DFT results

Task: estimate the HSE03 result for ordered BaZr0.75Ti0.25O3 (space group P4/mmm) (P = 2 GPa).
Answer: calculated Eg (direct) 3.144 eV

Q: What does LAK give for Pt1 S1 Se1 (space group P3m1) (uniaxial strain ∥ [11-20]: +1%)?
A: The calculated Eg (direct) is 0.812 eV.